At the RPBE on r²SCAN geometries level, Au-for-Ta substitution in amorphous Ta75Si25 (average over sites) (remark: not checked against measurements; a learned potential made the glass; sites were chosen for an easy hop of the host's atom) shows a binding energy to a neighbouring Ta vacancy (positive if they attract) of 0.36 eV, a barrier to hop into a neighbouring Ta vacancy of 0.47 eV and an activation energy of the vacancy hop relative to Ta's own (barrier difference less binding) of -0.35 eV.
At the HSE06 on r²SCAN geometries level, an O atom (bonded to 3 In; 3.18 Å from the defect) at an O vacancy holding two H (charge +2; as one H on metal and a hydroxyl; the missing O was bonded to 4 In; nearest metals In at 1.9 Å, In at 2.2 Å, In at 2.3 Å, In at 2.5 Å and In at 3.7 Å) in In2O3 in the amorphous phase (remark: such values missed their lab check; a learned potential made the glass) shows a quadrupole coupling C_Q of ¹⁷O of 5.29 MHz.
At the rev-vdW-DF2 level, the reaction Ir(EtCp)(cod)* → Ir(cyclo[CH2CH2CHCHCH2CHCHCH])(EtCp)* + H* on Al/Ir-terminated IrAl(110) (cod: 1,5-cyclooctadiene) (remark: this method puts whole depositions too far uphill) shows a reaction energy (each species adsorbed separately) of -1.50 eV.
At the RPBE//rev-vdW-DF2 level, the bond scission of adsorbed SiH2Cl that gives SiHCl* and H* on copper (111) (remark: not checked against measurements) shows a reaction energy (each species adsorbed separately) of 0.02 eV.
At the ωB97M-V//ωB97X-D3(BJ) level, the gas-phase dissociation ZrCl3(NEtMe)⁻ → ZrCl3⁻ + NEtMe (remark: not checked against measurements; a ground state's spin is unsure) shows a dissociation energy at 0 K of 3.51 eV.
According to CCSD(T)//ωB97X-D3(BJ), the gas-phase dissociative ionization e⁻ + BMe2(NMe2) → BMe2⁺ + NMe2 + 2 e⁻ (remark: not checked against measurements) has a thermochemical threshold energy at 0 K of 11.40 eV.
According to PBEsol + non-self-consistent spin-orbit coupling on rescaled r²SCAN geometries, RhAl (space group #221) (remark: not checked against measurements) has a bulk ballistic conductance per area at 300 K (along [001]) of 0.478 ×10¹⁵ S/m².
At the rev-vdW-DF2 level, HCN* on Co/Si-terminated CoSi(100) (remark: this method missed its lab check) shows an adsorption energy (negative if bound) of -1.27 eV and a formation energy (against CH4(g), NH3(g) and H2(g)) of 1.94 eV.